Computed values

Calculations on the (010) facet of YIn$_2$GaN$_4$ (space group No. 8) (7.1 Å thin film) with r2SCAN+D3(BJ) yield a surface energy γ of 1.44 J/m2.